Calculations on a bilayer of α-In2Se3 (fourfold side down) sliding from AbBcA BcCaB to AbBcA CaAbC stacking (sites lettered from the bottom, anions in capitals) with optB86b-vdW (remark: not checked against measurements; rough, as the gap is nearly or fully closed; a layer's own planes slip at some shifts, so it may keep its form only by symmetry) yield a change in the electrostatic potential step (vacuum above minus below) of 14.2 mV and a switchable 2D polarization (half the magnitude of the change in the vertical dipole per area) of 0.063 pC/m.